monoclinic ordered GeTe0.5Se0.5 in Pm, F_Se defect, under the most favorable growth conditions for the defect by r2SCAN+rVV10 with HSE06 band edges -> formation energy with Fermi level at valence band top (charge +1) 1.52 eV, formation energy with Fermi level at valence band top (charge 0) 1.28 eV, formation energy with Fermi level at valence band top (charge -1) 1.28 eV
stannite-type GaZn2CuSe4, H_i defect, under the most favorable growth conditions for the defect by r2SCAN with HSE06 band edges -> formation energy with Fermi level at valence band top (charge +1) 0.95 eV, formation energy with Fermi level at valence band top (charge 0) 2.34 eV, formation energy with Fermi level at valence band top (charge -1) 3.42 eV
TlLaGeSe4 in Pbca, F on Se's site, site 8c at 0.03 0.69 0.0, in the growth that favours it most by r2SCAN+rVV10 with HSE06 band edges -> formation energy with Fermi level at valence band top (charge +1) 0.60 eV, formation energy with Fermi level at valence band top (charge -1) 2.41 eV
orthorhombic ordered Cd0.2Zn0.8Te0.8Se0.2 in Imm2, N_Se defect, under the most favorable growth conditions for the defect by r2SCAN+rVV10 with HSE06 band edges -> formation energy with Fermi level at valence band top (charge 0) 2.61 eV, formation energy with Fermi level at valence band top (charge -1) 2.65 eV
MgS2O7 in P-1, O vacancy, site 2i at 0.22 0.52 0.86, in the growth that favours it most by r2SCAN with HSE06 band edges (remark: From another starting structure this defect rearranged the whole cell, so a lower form exists, its energies are upper limits, and its levels may be wrong) -> formation energy with Fermi level at valence band top (charge +2) -1.19 eV, formation energy with Fermi level at valence band top (charge +1) -0.44 eV, formation energy with Fermi level at valence band top (charge 0) 1.03 eV, formation energy with Fermi level at valence band top (charge -1) 6.06 eV, formation energy with Fermi level at valence band top (charge -2) 11.96 eV
tetragonal BeHgS2 in I-42d, S_i defect, under the most favorable growth conditions for the defect by r2SCAN with HSE06 band edges -> formation energy with Fermi level at valence band top (charge -2) 7.29 eV
perovskite lanthanum lutetium oxide, Zr_La defect, under the most favorable growth conditions for the defect by r2SCAN with HSE06 band edges -> formation energy with Fermi level at valence band top (charge +1) -2.75 eV, formation energy with Fermi level at valence band top (charge 0) 2.04 eV, formation energy with Fermi level at valence band top (charge -2) 12.29 eV, formation energy with Fermi level at valence band top (charge -3) 17.88 eV
orthorhombic magnesium orthogermanate (Mg2GeO4) in Imma, H_i defect, under the most favorable growth conditions for the defect by r2SCAN with HSE06 band edges -> formation energy with Fermi level at valence band top (charge +1) -1.73 eV, formation energy with Fermi level at valence band top (charge -1) 7.11 eV